Simulation summary

Within RPBE, H_i–F_S in 2H-MoS2 (2H polytype, at the measured lattice, charge 0, Cs symmetry, local vibrational mode: the highest of 3, mainly a stretch of Mo-H) is found to have a harmonic wavenumber ν̃ of 2029 cm⁻¹. Within DFT (r2SCAN), interstitial hydrogen in amorphous indium gallium zinc oxide (In:Ga:Zn = 1:2:1) (q = +1, hydroxyl with O–Ga = 1.87 Å and O–Zn = 2.02 Å, next O at 2.05 Å from H) (remark: a learned potential made the glass; this method's wavenumbers just missed their lab check) is found to have a harmonic ν(O-H) of 3622 cm⁻¹, an O–H bond distance of 0.970 Å and a Bader charge on H of 0.59 e. gaseous Mn(OAc)⁻ (sextet, anion of: (acetato)manganese) was studied in ωB97X-D3(BJ), where its center-to-ligand d_min(Mn–O) equals 2.405 Å, its longest Mn–O distance from the central atom to a ligand equals 2.420 Å and its ∠O–Mn–O equals 55 deg. An In atom (with a share of the trapped electrons; neighbours O at 2.10, 2.10, 2.11 and 2.11 Å; nearest metal Zn at 2.95 Å; 2.48 Å from the defect) at an O vacancy (charge 0; the missing O was bonded to 2 In and 2 Zn; nearest metals In at 1.7 Å, Zn at 2.3 Å, In at 2.5 Å, Zn at 2.6 Å and Zn at 3.1 Å) in non-crystalline In-Zn oxide of metal composition In:Zn = 1:3 was studied in LAK on r2SCAN geometries (remark: such values missed their lab check, which had only other elements; a learned potential made the glass; it may ionize in a larger cell; includes a lasting rearrangement of the glass), where its C_Q(¹¹⁵In) equals 153 MHz and its asymmetry parameter η of the electric field gradient tensor equals 0.84. MoO2Cl2 adsorbed on a full inhibitor layer of butanethiol (bound by BuSH + OH* → C4H9S* + H2O; 3.0 per nm²), less one molecule per cell, on hydroxylated monoclinic ZrO2 (-111) surface with a bridging OH density of 4.5 nm⁻² (simulation cell cross-section 1.33 nm²) was studied in rev-vdW-DF2//r2SCAN+rVV10 (remark: not checked against measurements), where its non-dissociative adsorption energy (negative if bound) equals -1.99 eV. Si3N4 (P6_3/m) (β-Si3N4-type phase, compressive loading in the [0001] direction, remaining stresses relaxed to zero) was studied in DFT (r2SCAN) (remark: past the peak, where the crystal may have given way; past the first instability in r2SCAN), where its compressive load per unit instantaneous area at 26% axial shortening equals 249.5 GPa. initially bare α-Al2O3(0001), after adsorbing 15.3 HF per nm² (1.37 nm² cell) was studied in r2SCAN+rVV10 (remark: a rebuilt layer, which a real surface needn't reach), where its mean q_Bader(O) before modification, lifted surface O bonded to 1 added H atoms equals -1.71 e, its Bader charge after modification (mean), lifted surface O bonded to 1 added H equals -1.48 e, its d_avg of uncleaved oxygen–aluminum back bonds before the surface is modified (surface O subsequently raised and coordinated by 1 added H) equals 1.742 Å and its average post-modification O–Al bond distance over the unbroken backbonds of lifted surface O coordinated to 1 added H equals 1.824 Å. Within r2SCAN-D4/SMD//B3LYP-D4 with 12 explicit outer waters, the reaction [Ni(C2O4)(H2O)4] + C2O4²⁻ ⇌ [Ni(C2O4)2(H2O)2]²⁻ + 2 H2O in aqueous solution (ligand, in any protonation state: oxalate) (remark: the same calculation in ωB97M-V/SMD missed its lab check; the method's mean absolute error on like measurements is 1.9 log units) is found to have a log10 K_assoc at T = 25 °C of 3.8.